{"formula": "Ti6ZnGa", "sg": "Pm-3, no. 200", "xc": "DFT (PBEsol)", "bulk resistivity at room temperature [μΩ-cm]": 33.4}
{"formula": "Ta3Al5", "sg": "Cmmm, no. 65", "xc": "DFT (PBEsol)", "bulk resistivity at room temperature [μΩ-cm]": 22.3}
{"formula": "CuHf3N4", "sg": "Pm-3m", "xc": "DFT (PBEsol)", "bulk resistivity at room temperature [μΩ-cm]": 13.2}
{"formula": "HfMoB4", "sg": "Immm, no. 71", "xc": "DFT (PBEsol)", "bulk resistivity at room temperature [μΩ-cm]": 13.4}
{"formula": "SrAg2GeSi", "sg": "I4mm", "xc": "DFT (PBEsol)", "bulk resistivity at room temperature [μΩ-cm]": 11.7}
{"formula": "LuCoIn5", "sg": "P4/mmm", "xc": "r2SCAN meta-GGA", "bulk resistivity at room temperature [μΩ-cm]": 14.2}
{"formula": "ZrNbC2", "sg": "R-3m", "xc": "r2SCAN meta-GGA", "bulk resistivity at room temperature [μΩ-cm]": 23.0, "measured": "Zr0.5Nb0.5C (alloy, Fm-3m): resistivity 68 μΩ cm (before irradiation)"}
{"formula": "Si2CGe", "sg": "P63mc, no. 186", "xc": "r2SCAN meta-GGA", "bulk resistivity at room temperature [μΩ-cm]": 57.4}
{"formula": "MgTaZn2", "sg": "Fm-3m, no. 225", "xc": "r2SCAN meta-GGA", "remark": "doubtful: two programs disagree under PBEsol", "bulk resistivity at room temperature [μΩ-cm]": 43.7}
{"formula": "TiTaGe", "sg": "Pmmn, no. 59", "xc": "DFT (PBEsol)", "bulk resistivity at room temperature [μΩ-cm]": 32.0}
{"formula": "MgAuIn", "sg": "F-43m, no. 216", "xc": "DFT (PBEsol)", "bulk resistivity at room temperature [μΩ-cm]": 5.8}
{"formula": "NbIrZn", "sg": "Cmcm", "xc": "DFT (PBEsol)", "remark": "doubtful", "bulk resistivity at room temperature [μΩ-cm]": 43.3}
{"formula": "CuPdP", "sg": "F-43m, no. 216", "xc": "DFT (PBEsol)", "bulk resistivity at room temperature [μΩ-cm]": 16.2}
{"formula": "ZrVCu", "sg": "Imma, no. 74", "xc": "DFT (PBEsol)", "remark": "doubtful", "bulk resistivity at room temperature [μΩ-cm]": 152.5}
{"formula": "YTiPO", "sg": "P4/nmm, no. 129", "case": "keeping the YRuPO lattice", "xc": "DFT (PBEsol)", "bulk resistivity at room temperature [μΩ-cm]": 37.7}
{"formula": "VHf2NbC4", "sg": "Cmmm, no. 65", "case": "keeping the VTa2NbC4 lattice", "xc": "DFT (PBEsol)", "bulk resistivity at room temperature [μΩ-cm]": 29.9}